crystal & case & method & remark & base-10 logarithm of the Arrhenius A factor for reaction from the adsorbed precursor state in s⁻¹ at 250 °C & log10 of the forward rate constant from the adsorbed state (s⁻¹) at 250 °C \\
\hline
a-SiO$_{2}$ (4.1 OH/nm²) & reaction [C2H3O2]* + Ru(chd)(CO)3 → [C2H3O2]Ru(chd)(CO)2* + CO (Ru(chd)(CO)3 = tricarbonyl(1,3-cyclohexadiene)ruthenium) at a full inhibitor layer of acetic acid (bound by AcOH + OH* → C2H3O2* + H2O; 3.4 per nm²), less one molecule per cell,, surface cell area 1.45 nm², p = 10 Pa & transition-state theory on r2SCAN+rVV10 & not checked against measurements; from a constrained structure, not a true saddle; one patch of a glass that a learned potential made; the slab has a lower form; with estimated vibrations & 14.3 & -2.6 \\
amorphous Al2O3 with 7.2 OH per nm² & reaction HCOOH → O2CH* + H* (by O-H scission), 1.11 nm² cell, gas at 10 Pa & transition-state theory on r2SCAN+rVV10 & this method missed its lab check on sticking probabilities; includes a surface proton's move; one patch of a glass that a learned potential made; the slab has a lower form; with estimated vibrations & 13.1 & 10.9 \\
bare ruthenium(0001) & reaction Hf(NMe2)4 → Hf(NMe2)3* + NMe2* (Hf(NMe2)4 = tetrakis(dimethylamido)hafnium) at a full inhibitor layer of methanethiol (bound by MeSH → CH3S* + ½ H2; 6.3 per nm²), surface cell area 1.57 nm², p = 10 Pa & transition-state theory on r2SCAN+rVV10 & not checked against measurements; an unconfirmed saddle; the inhibitors move aside, over an unknown barrier; with estimated vibrations & 8.6 & -10.9 \\
bare Cu(111) & reaction CoCp2 → Co(C5H5)* + C5H5* (CoCp2 = bis(cyclopentadienyl)cobalt) at a full inhibitor layer of aniline (bound by aniline → C6H6N* + ½ H2; 5.4 per nm²), 1.48 nm² cell, gas at 10 Pa & transition-state theory on r2SCAN+rVV10 & not checked against measurements; a surface atom is drawn up, over an unknown barrier; from a constrained structure, not a true saddle; with estimated vibrations & 12.7 & -26.0 \\